Computed values

formula & space group & case & functional & remark & result \\
\hline
Hg6MgZnS6Se2 & Cm & - & r2SCAN meta-GGA & - & ρ 6.652 g cm⁻³; average nearest-neighbor distance 2.482 angstrom; unit cell dimension a 13.63 angstrom; b-axis length 8.363 angstrom; c-axis lattice parameter 9.897 angstrom; lattice parameter β (conventional cell) 133.3 deg \\
tetragonal SrMgScCd & P4mm & (110) face, slab thickness = 7.8 Å & SevenNet-l3i5 (machine-learned potential) & - & surface energy per unit area 0.4 J/m² \\
nisbite (nickel diantimonide) & - & (010) face, slab thickness = 15.9 Å & GGA-PBE & - & surface energy per unit area 0.8 J/m² \\
monoclinic HfSn$_{2}$S$_{2}$Se$_{4}$ & Cm & - & PBE+D3(BJ) & doubtful & directionally averaged hole effective mass (harmonic mean) 0.860 m0 \\
α-zirconium monosilicide & - & (001) face, slab thickness = 7.9 Å & GGA-PBEsol & - & average nearest-neighbor distance 2.550 angstrom; distance between the top and bottom atomic planes of the slab 6.766 angstrom; shortest nearest-neighbor distance 2.409 angstrom \\
Cu2ZnSnS4 & I-4 & neutral S-on-Sn antisite, 32-atom cell, from the pure elements & GGA-PBE & doubtful: it includes the strain energy of another functional's geometry & formation energy 2.6 eV \\
L21 LaCu$_{2}$In & - & (110) face, slab thickness = 9.6 Å & GGA-PBEsol & - & work function Φ 3.1 eV \\
monoclinic BiSb$_{3}$Se$_{2}$Te$_{4}$ & Cm & sheet, 1-layer slab & PBE+D3 & - & ionisation energy 5.0 eV \\